Calculated properties

Formula; Case; Method; Remark; Result
interstitial O near the interfaces of HfO2 over SiO2 on Si(110); 1.1 Å into the amorphous HfO2 from interface 3, the second interface of SiO2 with HfO2, bonded to 3 Hf + 1 O at charge 0, bonded to 2 Hf at charge -2; HISS; "one site in one model; one charge is only metastable; the same calculation in HSE06 missed its lab check"; ε(0/-1) − E_VBM, Si -0.32 eV
Si monovacancy near the interface between Si2N2O and Si(001); 3.5 Å into the Si from interface 2, at a site bonded to 4 Si; r²SCAN; "one site in one model; a nearby site is lower; a lower state of another sort isn't counted; includes a wider rearrangement of the stack; its rebonding leaves an atom further out short of a bond; not converged with the cell's size; the same calculation in HSE06 missed its lab check"; ε(+1/0) − E_VBM, Si 0.33 eV
N on Si's site with added H near the interface of nitrided SiO2 on Si(001); at a depth of 7.6 Å in the Si from interface 1; TASK; "one site in one model; one charge is only metastable; the passivant doesn't stay bonded at the defect; the same calculation in HSE06 missed its lab check"; ε(+1/0) − E_VBM, Si -0.81 eV